Calculated properties

- clean Si(001)-2×1 with one Ge atom at the nearest top-layer site of the same type, not bonded to the site, reaction AsH3(g) → AsH2* + H* (dissociative adsorption) at the two atoms of one dimer (bare Si and bare Si), 2.36 nm² cell: transition-state theory on r2SCAN+rVV10 (remark: this method missed its lab check on barriers) log10 of the rate of crossing the barrier in s⁻¹ (from the gas at 1 Torr, per free site, 600 °C) 4.5, log10 of the rate of crossing the barrier in s⁻¹ (from the gas at 1 Torr, per free site, 800 °C) 4.2, log10 of the rate of crossing the barrier in s⁻¹ (from the gas at 1 Torr, per free site, 1000 °C) 4.0, log10 of the rate constant of crossing the barrier in s⁻¹ (from the adsorbed state, 400 °C) 8.8, log10 of the rate constant of crossing the barrier in s⁻¹ (from the adsorbed state, 600 °C) 9.7, log10 of the rate constant of crossing the barrier in s⁻¹ (from the adsorbed state, 800 °C) 10.2
- amorphous SiO2 with an OH coverage of 4.1 nm⁻², etch step (*O)2Si(OH)2 + H2O(g) → (*O)Si(OH)3 + *OH (H2O breaking the Si-O back bond), at a site where one Si atom starts bonded to O at 1.60, O at 1.63, O at 1.64, O at 1.64 Å, 1.45 nm² cell: transition-state theory on ωB97M-V//r2SCAN+rVV10 (remark: r2SCAN+rVV10 missed its lab check on barriers; a higher saddle may lie on the way; one patch of a glass that a learned potential made; one site of one small amorphous model; the surface is metastable, as it has a lower form) log10 of the rate of crossing the barrier in s⁻¹ (from the gas at 1 Torr, per free site, 25 °C) -11.1, log10 of the rate of crossing the barrier in s⁻¹ (from the gas at 1 Torr, per free site, 250 °C) -5.6, log10 of the rate of crossing the barrier in s⁻¹ (from the gas at 1 Torr, per free site, 600 °C) -2.5, log10 of the rate constant of crossing the barrier in s⁻¹ (from the adsorbed state, 25 °C) -9.7, log10 of the rate constant of crossing the barrier in s⁻¹ (from the adsorbed state, 250 °C) -0.4, log10 of the rate constant of crossing the barrier in s⁻¹ (from the adsorbed state, 600 °C) 4.5